Calculated properties

Al2BiSb [I-42d, no. 122] by GGA-PBE -> calculated band gap 0.33 eV
half-Heusler AuScSn, (110) surface plane, t_film = 4.6 Å by GGA-PBE -> electron affinity 3.75 eV
ordered Hf0.5Ti0.5Si2 [Amm2, no. 38] by vdW-DF-C09 (remark: doubtful: it includes the strain energy of another functional's geometry) -> energy of formation -0.64 eV per atom
MoS4V [P-3m1, no. 164], Al atom occupying a vanadium lattice site, 25% Al substitution by PBE+D3(BJ) -> density of states within about 0.4 eV of the Fermi level 0.276 states/eV per atom, spin polarisation near the Fermi level -15.22 %, net spin moment of the cell 2.389 μB, largest spin moment on one atom 0.768 μB
Li2PbSn [Fm-3m, no. 225], (110) surface plane, t_film = 5.0 Å by GGA-PBE -> surface energy 0.42 J/m²
HfO2 [P42/nmc], (100) surface, 9.0 Å film by PBE0@PBE -> calculated band gap 5.47 eV [expt.: bulk HfO2 (amorphous): band gap = 5.7 eV (electron energy loss spectroscopy)]
BaSi [Cmcm, no. 63], (100) surface plane, t_film = 4.9 Å by BLYP -> density of states within about 0.2 eV of the Fermi level 0.788 states/eV per atom
S3Sb2 [Pnma, no. 62], two-dimensional crystal, thickness of 2 layers by HSE -> electron affinity 3.96 eV
AlAs2Sc [R-3m, no. 166], S atom occupying an As lattice site, 7.14% S substitution by GGA-PBEsol -> density of states within about 0.4 eV of the Fermi level 0.245 states/eV per atom
AlAsGa2P2 [Cm, no. 8] by GGA-PBEsol -> lowest optical phonon at the zone centre (negative if imaginary) 86.40 cm⁻¹
ordered Sc0.75In0.25N [R-3m, no. 166], (11-20) surface plane, t_film = 4.8 Å by GGA-PBEsol -> mean distance to the nearest neighbour 2.174 Å, distance between the film's outermost nuclei 3.323 Å, shortest distance between two atoms 2.065 Å
GeSiTi [F222, no. 22], (110) surface plane, t_film = 4.2 Å by GGA-PBEsol -> density of states within about 0.2 eV of the Fermi level 0.512 states/eV per atom